Computed values

formula, symmetry, system, method, shortest Ga···Ga pair distance d_min [Å]
Zn16Ga2Se3S6Te9, P1, middle pair, DFT (PBEsol), 4.507
GaSn7Ge8, Cm, close pair, DFT (PBEsol), 4.202
In3Al5GaN9, Cm, close pair, DFT (PBE), 3.158